crystal & space group & method & result \\
\hline
monoclinic lead gallium uranium bromide PbGa2UBr8 & P2/m, monoclinic & r2SCAN+U shifted to the HSE06 gap & static refractive index n(0) 2.04; optical permittivity ε_opt 4.17; n(589 nm) 2.21; zero-frequency electronic birefringence Δn(0) 0.174; refractive-index anisotropy at 589 nm 0.320; threshold energy for direct absorption of 1 per micrometer 2.23 eV \\
monoclinic thallium cerium neptunium selenide Tl2CeNpSe4 & P2/m, monoclinic & r2SCAN+rVV10 & E_f -1.47 eV per atom \\